{"formula": "Na2LiAgAu2Se3", "sg": "C2/m", "xc": "r²SCANh", "remark": "without LO-TO splitting", "ω_max(Γ) [cm-1]": 290}